Calculated properties

## H–Si(111) (one Si–H bond per top-layer atom), C atom (in C5H3F6O2; bonded to H, O and 2 C) of reacted hexafluoroacetylacetone (enol) (turned into C5H3F6O2 (with H from the slab, on Si)), adsorption density 0.87 nm⁻²
r2SCAN ΔSCF on r2SCAN+rVV10 geometries results
remark: not checked against measurements; other products may be lower
C 1s ΔBE (ref. C in gas-phase hfacH, bonded to O and 2 C, bonds to non-H atoms 1.23, 1.43 and 1.54 Å): -2.52 eV
initial-state part of the C 1s shift (relative to C bonded to O and 2 C in gaseous Hhfac, 1.23, 1.43 and 1.54 Å from its heavy neighbours): -1.05 eV
final-state (screening) part of the C 1s shift (relative to C bonded to O and 2 C in gaseous Hhfac, 1.23, 1.43 and 1.54 Å from its heavy neighbours): -1.47 eV

## α-cristobalite SiO2 (101) with silanol number α_OH = 4.9 nm⁻² (single silanols), C atom (in C6H18N3O3Sn; bonded to 2 H, N and O) of the adsorbed product of the step O-Sn(NMe2)3* + O3 → O-Sn(NMe2)2(NMeCH2-OOOH)* (earlier: Sn(NMe2)4 binds at O-H and loses NMe2 as HNMe2), adsorption density 0.61 nm⁻²
r2SCAN ΔSCF on r2SCAN+rVV10 geometries results
remark: not checked against measurements; the product may have lower forms
shift in C 1s binding energy from that of C bonded to 3 H and N in tetrakis(dimethylamido)tin(IV) vapour: 2.18 eV
C 1s core-level shift in the initial-state approximation, referenced to C bonded to 3 H and N in gaseous tetrakis(dimethylamino)tin: 2.89 eV
final-state (screening) part of the C 1s shift (relative to C bonded to 3 H and N in gaseous Sn(NMe2)4): -0.71 eV

## clean CoSi2(111) surface with Si–Co–Si trilayer termination, C atom (bonded to 3 H and N; one of 3 alike) of intact adsorbed NMe3, adsorption density 0.91 nm⁻²
r2SCAN ΔSCF on r2SCAN+rVV10 geometries results
remark: not checked against measurements
core-level C 1s binding-energy shift (relative to C bonded to 3 H and N in gaseous NMe3, after adding the adsorbate-free surface's work function): -0.19 eV
initial-state part of the C 1s shift (relative to C bonded to 3 H and N in gaseous NMe3, after adding the adsorbate-free surface's work function): 2.03 eV
final-state (screening) part of the C 1s shift (relative to C bonded to 3 H and N in gaseous NMe3, after adding the adsorbate-free surface's work function): -2.22 eV

## clean α-Al2O3(0001) slab, C atom (bonded to 3 H and N; one of 3 alike) of intact adsorbed NMe3, adsorption density 0.73 nm⁻²
r2SCAN ΔSCF on r2SCAN+rVV10 geometries results
remark: not checked against measurements
core-level C 1s binding-energy shift (relative to C bonded to 3 H and N in gaseous NMe3): 0.15 eV
initial-state part of the C 1s shift (relative to C bonded to 3 H and N in gaseous NMe3): 1.09 eV
final-state (screening) part of the C 1s shift (relative to C bonded to 3 H and N in gaseous NMe3): -0.94 eV